First-principles data

crystal & space group & case & functional & remark & result & experiment \\
\hline
body-centered cubic tantalum & - & - & DFT-r2SCAN & - & density of states within about 0.4 eV of the Fermi level 1.245 states/eV per atom; shear modulus (Hill average) 67.29 GPa; Young's modulus (Hill average) 181.8 GPa; elastic constant C11 277.3 GPa; elastic constant C12 165.6 GPa; elastic constant C44 76.20 GPa & shear modulus 69 GPa (0 K), Young's modulus 185 GPa (bcc), C11 267 GPa (single crystal, 300 K), C12 161 GPa (bcc), C44 81.8 GPa (single crystal, 298 K, adiabatic) \\
barium iron niobate & P4/mmm & - & DFT-r2SCAN & not the ground state & density of states within about 0.4 eV of the Fermi level 0.136 states/eV per atom; spin polarisation near the Fermi level -51.89 %; largest spin moment on one atom 3.824 μB & - \\
MoVS$_{2}$Se$_{2}$ & P$\bar{6}$m2 & neutral vanadium-site vacancy, calculated in a cell of 24 atoms & DFT-r2SCAN & - & density of states within about 0.4 eV of the Fermi level 0.422 states/eV per atom; net spin moment of the cell 0.024 μB; largest spin moment on one atom 0.007 μB & - \\
SrZn$_{2}$Sb$_{2}$ & P$\bar{3}$m1 & - & DFT-PBEsol & - & density of states within about 0.4 eV of the Fermi level 0.068 states/eV per atom & - \\
Ni3Fe & I4/mmm & - & vdW-DF-cx & - & density of states within about 0.4 eV of the Fermi level 1.020 states/eV per atom; spin polarisation near the Fermi level -52.96 %; largest spin moment on one atom 2.730 μB & Ni3Fe (Pm-3m): ordered moment 3 μB (for Fe, ordered alloy, approximate value, neutron scattering) \\
LuRu$_{3}$C & Cmmm & at a (110) biaxial strain of +2.4%, indices referred to the ordered structure's axes & optB88-vdW & - & density of states within about 0.4 eV of the Fermi level 0.840 states/eV per atom & - \\
LiPd$_{7}$ & Fm$\bar{3}$m & Ga at the Li position, 1 of 4 replaced & DFT-r2SCAN & doubtful & density of states within about 0.4 eV of the Fermi level 1.081 states/eV per atom & - \\
niobium phosphide & P6$_{3}$/mmc & O at the P position, 12.5% O doping & DFT-PBE & - & density of states within about 0.4 eV of the Fermi level 0.426 states/eV per atom & - \\
L12 NbZn$_{3}$ & Pm$\bar{3}$m & Cd at the Zn position, 1 of 24 replaced & LDA (VWN) & - & density of states within about 0.4 eV of the Fermi level 0.361 states/eV per atom & - \\
Ta$_{3}$Nb$_{4}$VC$_{6}$N$_{2}$ & Cm & - & DFT-PBEsol & - & density of states within about 0.4 eV of the Fermi level 0.649 states/eV per atom; energy of mixing from Ta3Nb4VN8 and Ta3Nb4VC8 in the Cm structure -7.575 meV/atom & - \\
GaAl & Pm & neutral Al-site vacancy (next to 8 Al and 4 Ga), calculated in a cell of 32 atoms & DFT-r2SCAN & - & density of states within about 0.4 eV of the Fermi level 0.335 states/eV per atom & - \\
L12 LuPd$_{3}$ & - & Pt at the Pd position, 1 of 24 replaced & DFT-PBEsol & doubtful & density of states within about 0.4 eV of the Fermi level 0.500 states/eV per atom & - \\